DFT results

Formula & Space group & Method & Remark & Result & measured \\
\hline
stishovite (silica) & - & mBJ & - & electron effective mass m* 0.45 mₑ & SiO2 (amorphous): electron mass = 0.5 m_e (film, tunnelling effective mass, thermally grown thin oxide, Fowler-Nordheim tunnelling) \\
Al5 Ta1 Ti1 V1 & P4/mmm & DFT (PBEsol) & - & incompressibility 131 GPa & - \\
cesium auride & Pm-3m & DFT (PBEsol) & without LO-TO splitting & highest phonon wavenumber at q = 0 (without LO–TO splitting) 60 cm^-1 & - \\
Ca1 Cu1 N1 & P6$_{3}$/mmc & DFT (PBEsol) & - & elastic constant C$_{44}$ 53.14 GPa; isotropic Poisson ratio (VRH) 0.290; longitudinal wave speed c$_{L}$ in a polycrystal 5.983 km/s; transverse sound velocity v$_{t}$ of the polycrystalline aggregate 3.252 km/s; Debye characteristic temperature from elastic data 459.2 K & - \\